compound, system, method, remark, trap level E_t − E_v (+1/0) [eV], trap depth E_c − E_t (+1/0) [eV]
C-type lanthana, point defect W(i), r²SCAN with HSE06 band edges, "a lower state may be missing; spin-orbit coupling matters here, and is left out; less sure for a partly filled d or f shell; r2SCAN misplaces the host's 4f levels; the host's gap may be too narrow", 3.80, 1.12